Calculated properties

amorphous Ga₂O₃, O atom (bonded to 3 Ga at 1.84 to 1.87 Å), undefected host, quenched structure no. 8; HSE06 on r2SCAN geometries (remark: such values missed their lab check; a learned potential made the glass); quadrupole coupling C_Q of ¹⁷O: 4.21 MHz
a-GaZnO (Ga:Zn = 1:2), O atom (bonded to 1 Ga and 3 Zn at 1.87 to 2.06 Å), undefected host, quenched structure no. 4; DFT-r2SCAN (remark: such values missed their lab check; a learned potential made the glass); quadrupole coupling C_Q of ¹⁷O: -2.32 MHz; field-gradient asymmetry η: 0.09
In-Ga-Zn oxide (amorphous, 1:4:1 metal atomic ratio), O atom (bonded to 3 In at 2.03 to 2.14 Å), undefected host, quenched structure no. 6; DFT-r2SCAN (remark: such values missed their lab check; a learned potential made the glass); quadrupole coupling C_Q of ¹⁷O: 5.39 MHz; field-gradient asymmetry η: 0.36
reduced-density amorphous InGaZnO₄ (ρ = 5.24 g cm⁻³), O atom (bonded to 1 In and 2 Zn; to 1 In, 1 Ga and 2 Zn without the defect; 3.46 Å from the defect) at an O vacancy with one H 3.1 Å away (charge -1; as H on metal; the missing O was bonded to 1 In, 2 Ga and 1 Zn; the metals nearest to the vacant site are Zn at 1.6 Å, In at 2.0 Å, Ga at 2.3 Å, In at 3.2 Å and Ga at 3.4 Å); DFT-r2SCAN (remark: such values missed their lab check; a learned potential made the glass; it may ionize in a larger cell; metals trap two of the electrons, and in HSE06 such forms are almost never as stable as charge +1); quadrupole coupling C_Q of ¹⁷O: 4.25 MHz; field-gradient asymmetry η: 0.17
a-InZnO (In:Zn = 1:3), O atom (bonded to 3 In and 2 Zn at 1.96 to 2.37 Å), undefected host, quenched structure no. 5; HSE06 on r2SCAN geometries (remark: such values missed their lab check; a learned potential made the glass; the sign means little, as η is near 1); quadrupole coupling C_Q of ¹⁷O: -2.78 MHz
amorphous In-Ga-Zn oxide (In:Ga:Zn = 3:2:1), O atom (bonded to 3 In and 1 Zn; 3.19 Å from the defect) at an O vacancy (charge +2; the missing O was bonded to 4 In; nearest metals In at 2.3 Å, In at 2.5 Å, In at 2.6 Å, In at 2.9 Å and In at 3.2 Å); LAK on r2SCAN geometries (remark: such values missed their lab check; a learned potential made the glass; the sign means little, as η is near 1); quadrupole coupling C_Q of ¹⁷O: -2.36 MHz
a-InGaO (In:Ga = 2:1), O atom (bonded to 4 In; 3.49 Å from the defect) at an O vacancy holding two H (charge 0; as two H on metals; the missing O was bonded to 2 In and 1 Ga; nearest metals Ga at 1.9 Å, In at 2.0 Å, In at 2.1 Å, In at 3.4 Å and In at 3.8 Å); LAK on r2SCAN geometries (remark: such values missed their lab check; a learned potential made the glass; the structure isn't a minimum in HSE06; includes a lasting rearrangement of the glass); quadrupole coupling C_Q of ¹⁷O: 2.17 MHz
a-GaZnO (Ga:Zn = 2:1), O atom (bonded to 2 Ga and 1 Zn at 1.82 to 2.05 Å) (the higher in coupling of 2 such), undefected host, quenched structure no. 4; HSE06 on r2SCAN geometries (remark: such values missed their lab check; a learned potential made the glass; the sign means little, as η is near 1); quadrupole coupling C_Q of ¹⁷O: 5.22 MHz
In-Ga-Zn oxide (amorphous, 2:1:3 metal atomic ratio), O atom (bonded to 2 In and 2 Zn; 3.60 Å from the defect) at interstitial H (charge -1; as H on metal; nearest metals Zn at 1.5 Å, Zn at 1.8 Å, Zn at 1.9 Å, Zn at 2.9 Å and Zn at 3.4 Å); DFT-r2SCAN (remark: such values missed their lab check; a learned potential made the glass; usually not the lowest form at this charge; includes a lasting rearrangement of the glass); quadrupole coupling C_Q of ¹⁷O: -1.90 MHz; field-gradient asymmetry η: 0.70
a-InGaO (In:Ga = 1:2), O atom (bonded to 2 In and 1 Ga; 2.71 Å from the defect) at an O vacancy holding one H (charge -1; as H on metal; the missing O was bonded to 3 In and 1 Ga; nearest metals Ga at 1.8 Å, In at 2.2 Å, In at 2.4 Å, In at 2.7 Å and Ga at 2.8 Å); DFT-r2SCAN (remark: such values missed their lab check; a learned potential made the glass; metals trap two of the electrons, and in HSE06 such forms are almost never as stable as charge +1; includes a lasting rearrangement of the glass); quadrupole coupling C_Q of ¹⁷O: 5.14 MHz; field-gradient asymmetry η: 0.81
amorphous In-Ga-Zn oxide (In:Ga:Zn = 5:1:3), O atom (bonded to 3 In and 1 Zn; 2.80 Å from the defect) at an O vacancy holding one H (charge -1; as H on metal; the missing O was bonded to 3 In and 1 Zn; nearest metals In at 2.0 Å, In at 2.0 Å, Zn at 2.3 Å, In at 2.5 Å and In at 3.7 Å); HSE06 on r2SCAN geometries (remark: such values missed their lab check; a learned potential made the glass; it may ionize in a larger cell; metals trap two of the electrons, and in HSE06 such forms are almost never as stable as charge +1); quadrupole coupling C_Q of ¹⁷O: 3.12 MHz
a-InZnO (In:Zn = 2:1), O atom (of a hydroxyl; neighbours Zn at 2.13 Å (which has 5 O), In at 2.17 Å (6 O), In at 2.27 Å (6 O); H at 0.978 Å; 0.98 Å from the defect) at interstitial H (charge +1; as a hydroxyl; nearest metals Zn at 2.4 Å, In at 2.5 Å, Zn at 2.5 Å, In at 2.9 Å and Zn at 3.1 Å); LAK on r2SCAN geometries (remark: such values missed their lab check; a learned potential made the glass); quadrupole coupling C_Q of ¹⁷O: -5.82 MHz; field-gradient asymmetry η: 0.63
a-InGaO (In:Ga = 1:5), O atom (bonded to 1 In and 2 Ga at 1.88 to 2.06 Å), undefected host, quenched structure no. 7; DFT-r2SCAN (remark: such values missed their lab check; a learned potential made the glass); quadrupole coupling C_Q of ¹⁷O: 6.38 MHz; field-gradient asymmetry η: 0.10
amorphous In-Zn oxide (In:Zn = 1:2), O atom (bonded to 1 In and 3 Zn; 3.45 Å from the defect) at interstitial H (charge -1; as a hydroxyl; nearest metals Zn at 2.5 Å, Zn at 2.6 Å, Zn at 2.6 Å, In at 2.7 Å and In at 2.7 Å); LAK on r2SCAN geometries (remark: such values missed their lab check; a learned potential made the glass; it may ionize in a larger cell; metals trap two of the electrons, and in HSE06 such forms are almost never as stable as charge +1; includes a lasting rearrangement of the glass); quadrupole coupling C_Q of ¹⁷O: 3.54 MHz
In-Ga-Zn oxide (amorphous, 2:1:1 metal atomic ratio), O atom (bonded to 3 In and 1 Ga at 1.84 to 2.36 Å), undefected host, quenched structure no. 8; DFT-r2SCAN (remark: such values missed their lab check; a learned potential made the glass); quadrupole coupling C_Q of ¹⁷O: -2.05 MHz; field-gradient asymmetry η: 0.61
In-Ga-Zn oxide (amorphous, 2:3:1 metal atomic ratio), O atom (bonded to 2 Ga at 1.77 to 1.82 Å), undefected host, quenched structure no. 7; DFT-r2SCAN (remark: such values missed their lab check; a learned potential made the glass); quadrupole coupling C_Q of ¹⁷O: 5.36 MHz; field-gradient asymmetry η: 0.38